We ran rev-vdW-DF2 on HfSnSe2Te2 (C2/m) and found that its near-Fermi-level density of states (DOS, window half-width ≈ 0.2 eV) is 0.500 states/eV per atom.

We ran r2SCAN+D3(BJ)-ATM on NaRhS2 (P-3m1) and found that its harmonic mean of the directional hole effective masses is 1.336 mₑ.

We ran r2SCAN-L on ZrPd2Au (I4/mmm) and found that its mean atomic volume is 17.0 Å^3/atom.

When CaLaSi2 (Amm2) is calculated with SCAN, the mean atomic volume is 24.6 Å^3/atom.